First-principles data

Within PET-OMat-S (machine-learned potential), the (001) surface of NbPtSi in Pnma (7.4 Å film) is found to have a surface energy per unit area of 2.16 J/m².
Within HSE06, a neutral Mg antisite on the Au site (next to 6 Au, 1 Ga and 7 Mg) in GaAu6Mg5 in C2/m (periodic cell with 24 atoms) (remark: doubtful) is found to have an electronic DOS in a window of about ±0.4 eV centered on the Fermi energy of 0.261 states/eV per atom.
the Ga2Co2Ge (10-10) surface in P-3m1 (film 13.7 angstroms in thickness) was studied in PBEsol, where its surface energy per unit area equals 1.99 J/m².
A neutral Sb vacancy in Cu4PdSb in F-43m (periodic cell with 24 atoms) was studied in r2SCAN+SOC, where its electronic DOS in a window of about ±0.4 eV centered on the Fermi energy equals 0.389 states/eV per atom.
Within LDA, ZrTiAg8 in C2/m is found to have an average volume per atom of 16.4 Å³ per atom.
Within AM05, the BiSb3Te6 (100) surface in Imm2 (film 8.7 angstroms in thickness) is found to have an E_vac − EF of 4.33 eV.
PdFe2B2 in P4/mbm was studied in r²SCAN, where its single-crystal elastic constant C13 equals 165.4 GPa, its single-crystal elastic constant C33 equals 242.2 GPa, its single-crystal elastic constant C44 equals 146.8 GPa, its maximum local spin moment equals 2.579 μ_B, its isotropic Poisson ratio (VRH) equals 0.295 and its vL (polycrystal) equals 6.539 km/s.
The (10-11) surface of Sn4SbP2 in R-3m (10.5 Å film) was studied in WC, where its electronic DOS in a window of about ±0.2 eV centered on the Fermi energy equals 0.411 states/eV per atom.
Within HSE06, a P-on-Si substitution (site 2 of 2) in AuSiAs in P1 (substituted fraction x = 1/12) is found to have a substitutional energy of 0.32 eV.
The (110) surface of Ca2PtPd in Fm-3m (7.3 Å film) was studied in HSEsol, where its calculated electronic band gap equals 0.00 eV.
Hf3Ti2N5 in I4/mmm was studied in r2SCAN+SOC, where its heat of formation equals -1.89 eV/atom.
A neutral native In interstitial in ordered InP0.75As0.25 in P3m1 (32-atom supercell, elemental reference states) was studied in PET-MAD-S 1.6 (machine-learned potential), where its formation energy equals 2.08 eV.
Br substituting for Te (5-fold site) in Sc4Te4Se in C2/m (1 in 12) was studied in r²SCAN, where its lattice parameter a equals 13.56 angstrom, its b equals 4.050 angstrom, its c equals 9.988 angstrom, its average bond length at the dopant site (5 nearest neighbors) equals 3.024 angstrom and its relative change in volume per atom equals -0.529 %.
Within SCAN+rVV10, the Ca2SrTe3 (010) surface in Immm (film 16.1 angstroms in thickness) is found to have an electron affinity (EA) of 2.70 eV.
Pt2Ir in P-3m1 was studied in HSE06 (remark: doubtful: it includes the strain energy of another functional's geometry), where its heat of formation equals 0.07 eV/atom.
Within r²SCAN, a Zn-on-Ga substitution in W2GaCuO8 in C2/c (substituted fraction x = 1/4) is found to have a total magnetization of the cell of 1 μ_B and a maximum local spin moment of 0.274 μ_B.
SnKFI2 in P21/m was studied in SevenNet-0+D3(BJ) (machine-learned potential) (remark: doubtful: it relaxed to a cell whose proportions differ from the given one's by over 8%), where its minimum optical phonon frequency ω_min at the Γ point (imaginary modes negative) equals 27.70 1/cm.
A sheet of Sb3AsS6 in P21/m (1 layer) was studied in HSEsol, where its calculated electronic band gap equals 1.54 eV.
The (010) surface of Ti6TaIn5 in Cmmm (19.7 Å film) was studied in HSE06, where its electronic DOS in a window of about ±0.2 eV centered on the Fermi energy equals 0.749 states/eV per atom.
PtTi6Te2 in P-62m was studied in v2-sregTM, where its electronic DOS in a window of about ±0.2 eV centered on the Fermi energy equals 0.698 states/eV per atom.
A Zr-on-Ti substitution (site 4 of 4) in NbTi4HfN6 in Pm (substituted fraction x = 1/8) was studied in r²SCAN, where its electronic DOS in a window of about ±0.4 eV centered on the Fermi energy equals 0.385 states/eV per atom.
Within optPBE-vdW, the Sc3Y4 (101) surface in I4/mmm (film 13.6 angstroms in thickness) is found to have an E_vac − EF of 3.26 eV.
RbMg3CdP3 in Pmm2 was studied in SCAN, where its calculated electronic band gap equals 1.58 eV.
Within PBEsol+DMFT, the FeSc2Mg (110) surface in P4/mmm (film 4.4 angstroms in thickness) is found to have a largest paramagnetic-state d-shell local moment at long times of 0.963 μ_B, a largest instantaneous d-shell magnetic moment of 1.965 μ_B and a quasiparticle mass enhancement 1/Z of 1.658.
Within r²SCAN, a Ge-on-Sb substitution in Ga2SbS4 in I4/m (substituted fraction x = 1/4) (remark: doubtful: the average over energy may be far from the value at the Fermi level itself, and can even change the other way) is found to have an electronic DOS in a window of about ±0.4 eV centered on the Fermi energy of 0.311 states/eV per atom.
Within r²SCAN, a neutral Nb vacancy in Ir9RuNb2 in P4/mmm (48-atom supercell, elemental reference states) (remark: doubtful) is found to have a formation energy of 3.86 eV.
Within HSE06, the tetragonal MoGe2 (100) surface (film 8.2 angstroms in thickness) is found to have an electronic DOS in a window of about ±0.2 eV centered on the Fermi energy of 0.495 states/eV per atom.
Within MACE-MPA-0 (machine-learned potential), HgZn2STe2 in Cm is found to have an average volume per atom of 28.9 Å³ per atom.
the W5Ta4Ti (110) surface in P4/mmm (film 4.5 angstroms in thickness) was studied in r²SCAN, where its surface energy per unit area equals 3.00 J/m².
the AlCuNi2 (110) surface in Pmmm (film 10.3 angstroms in thickness) was studied in WC, where its E_vac − EF equals 4.94 eV.
Within BLYP, the FeLa3C3 (110) surface in Cmcm (film 13.4 angstroms in thickness) is found to have an E_vac − EF of 1.61 eV.
A Ni-on-Pd substitution (next to 12 Pd) in Pd7Fe in Fmmm (substituted fraction x = 1/28) was studied in HSE06, where its electronic DOS in a window of about ±0.4 eV centered on the Fermi energy equals 0.473 states/eV per atom, its spin polarization P close to the Fermi level equals -53.77 %, its total magnetization of the cell equals 25.06 μ_B and its maximum local spin moment equals 3.852 μ_B.